crystal & symmetry & case & functional & result \\
\hline
ZrVO$_{4}$ & P2/c & - & r2SCAN & computed Kane energy at the minimum direct band gap 0.02 eV \\
HfRh$_{3}$B & Pm$\bar{3}$m & - & r2SCAN & crystallographic density D$_{x}$ 12.03 g/cm³; signed distance to the hull of all other phases (positive above) 43 meV per atom; crystal binding energy relative to isolated atoms 6.59 eV/atom; density of states at the Fermi level 0.02 per eV per atom \\
WRe$_{3}$ & P$\bar{6}$m2 & - & r2SCAN & net magnetization 0.00 μB/atom \\
Zr2SnO5 & Cmmm & - & HSE06 & computed bandgap 1.66 eV \\
LaMoO$_{3}$ & Pnma & temperature: 300 & Boltzmann equation in the hybrid HSE06 & mode-averaged relative phonon linewidth ⟨Γ/ω⟩ (HSE06 + BTE, 300 K) 2.34 %; off-diagonal share of the lattice thermal conductivity at 300 K in an HSE06 BTE calculation 7.22 % \\
RuZn & P4/nmm & - & r2SCAN & shear modulus 87 GPa; Young's modulus 224 GPa \\
Cd$_{4}$Te$_{3}$Se & Pmm2 & - & r²SCAN+rVV10 & mean atomic volume 33.0 A^3/atom \\
ScGa & Pm$\bar{3}$m & - & r2SCAN & crystallographic density D$_{x}$ 5.11 g/cm³; signed distance to the hull of all other phases (positive above) 52 meV per atom; crystal binding energy relative to isolated atoms 4.07 eV/atom; density of states at the Fermi level 0.39 per eV per atom \\